## kyanite-type Al2GeO5, Sb incorporated on the Ge sublattice (Sb_{Ge}), crystallographic site 2i, (x, y, z) = (0.21, 0.7, 0.07)
r2SCAN with HSE06 band edges results
transition level above valence band (+1/0): 3.92 eV
transition level below conduction band (+1/0): 2.12 eV
transition level above valence band (0/-1): 4.44 eV
transition level below conduction band (0/-1): 1.60 eV

## monoclinic InGaZnO4 in P2/m, #10, F at an interstitial site next to Hf incorporated on the In sublattice (F_{i}–Hf_{In}), alloy with ordered site occupancy
HSE06 results
remark: Hf_In–F_i can rearrange into a lower defect
net spin moment (charge 0): 0 μB

## orthorhombic CaBiO(CO3)F in Pcca, #54, vacant F site (Va_{F})
r2SCAN with HSE06 band edges results
remark: The perfect crystal gains by a distortion that a defect or a carrier set off in another calculation, so it is probably unstable at 0 K, and these numbers are for the undistorted form
transition level above valence band (+1/0): 4.04 eV
transition level below conduction band (+1/0): 0.00 eV

## cubic ZnBe3Se4 in P-43m, #215, self-trapped hole
r2SCAN results
remark: no self-trapped carrier was found
trapping energy: 0.00 eV

## sinoite (Si2N2O), H at an interstitial site next to a vacant Si site (H_{i}–Va_{Si})
HSE06 results
remark: the host may rearrange around v_Si–H_i(0); the host may rearrange around v_Si–H_i(-1); v_Si–H_i(0) may not be converged
metastable transition level above valence band (0/-1): 1.99 eV
metastable transition level below conduction band (0/-1): 4.62 eV

## monoclinic Ba2GaGeN in P2_1/m, #11, vacant Ga site (Va_{Ga})
r2SCAN+rVV10 with HSE06 band edges results
remark: further charges may be stable
unpaired electrons (charge +3): 0.00
unpaired electrons (charge +2): 1
unpaired electrons (charge +1): 0.00

## Cu2CdSiSe2S2 in C2, Cu vacancy
HSE06 results
transition level above valence band (0/-1): 0.10 eV
transition level below conduction band (0/-1): 1.77 eV

## monoclinic Rb2SrThS4 in P2/m, #10, vacant Sr site (Va_{Sr}), optimal growth conditions for forming the defect
r2SCAN+rVV10 with HSE06 band edges results
remark: further charges may be stable
formation energy with Fermi level at valence band top (charge -2): 5.15 eV

## strontianite (SrCO3), vacant O site (Va_{O}), 8d (0.09, 0.03, 0.82), at the defect's most favourable chemical potentials
r2SCAN with HSE06 band edges results
formation energy with Fermi level in mid gap: 1.67 eV

## Zn0.375Cd0.625Te in P63mc, random alloy
r2SCAN+rVV10 results
energy of formation: -0.5 eV/atom

## SrMgSbF in P4/nmm, (101) surface, ending in Sb over MgF
r2SCAN results
filled surface states above valence top: 0.50 eV
tensile surface stress averaged over directions: 0.3 N/m

## monoclinic HfO2 in P2_1/c, #14, Zr incorporated on the Hf sublattice next to W incorporated on the Hf sublattice (Zr_{Hf}–W_{Hf})
r2SCAN results
remark: some electrons of W_Hf–Zr_Hf(-3) may be the host's own
transition level above valence band (-1/-3): 4.47 eV

## beta-Ga2O3, S incorporated on the O sublattice next to Mg incorporated on the Ga sublattice (S_{O}–Mg_{Ga})
r2SCAN results
metastable transition level above valence band (+3/+2): 1.47 eV
metastable transition level above valence band (+2/+1): 0.11 eV
metastable transition level above valence band (+1/0): 1.28 eV
metastable transition level above valence band (0/-1): 0.96 eV

## orthorhombic SrAl4O7 in Pmn2_1, #31, (1 0 0) face, outermost layer SrO, subsurface Al, from the bulk band edges
HSE06 results
electron affinity: 1.6 eV

## monoclinic Zn2Ge2AsP3 in C2, #5, (1 0 0) face, outermost layer a half-occupied layer of AsP, subsurface ZnGe, from the bulk band edges
HSE06 results
ionization energy: 5.6 eV

## Y0.25Gd0.75NbO4 in C2/c, #15, random alloy
r2SCAN results
mixing energy: 0.5 meV/atom
interaction parameter: 0.017 eV per shared site
density: 6.52 g/cm³
volume above Vegard's law: 0.0 %

## B2 ScZn in Pm-3m, neutral Sc vacancy, Sc-rich
r2SCAN results
unrelaxed formation energy: 2.46 eV
change of net moment: 0.0 μB

## Nb2AlC MAX phase, dilute Bi solute
r2SCAN results
remark: it replaces Al
heat of solution at saturation: 0.89 eV
change of volume: 8.3 Å³ per solute atom

## monoclinic La5Ir2 in C2/c, #15, (0 0 1) face, outermost layer LaIr, subsurface La
r2SCAN results
work function: 2.9 eV

## orthorhombic Sr2Si, (0 0 1) face, outermost layer Sr, subsurface Si
r2SCAN results
empty surface states below conduction bottom: 0.28 eV
tensile surface stress averaged over directions: 0.0 N/m

## hexagonal Dy3CuGeSe7 in P6_3, #173, N incorporated on the Se sublattice (N_{Se}), Wyck. 6c, x/a = 0.09, y/b = 0.57, z/c = 0.75
r2SCAN with HSE06 band edges results
remark: further charges may be stable
unpaired electrons (charge 0): 1
unpaired electrons (charge -1): 0.00

## cubic ZnRh2Se4 in Fd-3m, #227, Zn self-interstitial (Zn_{i})
r2SCAN with HSE06 band edges results
remark: further charges may be stable
transition level above valence band (+2/+1): 0.67 eV
transition level below conduction band (+2/+1): 0.66 eV
transition level above valence band (+1/0): 0.68 eV
transition level below conduction band (+1/0): 0.65 eV

## tetragonal Pt3AgZn2 in P4/mmm, #123, (1 0 3) face, outermost layer Pt, subsurface PtAgZn2
r2SCAN results
surface energy: 1.4 J/m2

## Nb2RuPdSn2 in I-42d, (101) surface, ending in half a plane of NbSn over Pd, from the bulk band edges
HSE06 results
ionization energy: 4.9 eV